crystal, space group, functional, formation energy per atom [eV/atom], measured
Th3Ir, I-42m, DFT-r2SCAN, -0.51, -
Li2BaMg2Ge2, R-3m, r2SCAN+rVV10, -0.51, -
WO3, P4/nmm, r2SCAN+rVV10, -2.31, WO3 (α): formation enthalpy = -842.9 kJ/mol (298 K)
AcSn2, Cmcm, DFT-PBE, -0.56, -
ZrRu2Si2, I4/mmm, DFT-PBE, -0.77, -
LiAgTe, Pnma, r2SCAN+rVV10, -0.60, -
LiPd5P, P4/mmm, DFT-r2SCAN, -0.45, -
HfTiRu2, P4/mmm, DFT-r2SCAN, -0.82, -
La3CuSiSe7, P6_3, r2SCAN+rVV10, -1.70, -
Zr3TiPb2C2, P3m1, DFT-r2SCAN, -0.75, -
SrS2, P4/mbm, DFT-r2SCAN, -1.58, -
PdGaO2, R-3m, r2SCANh, -1.46, -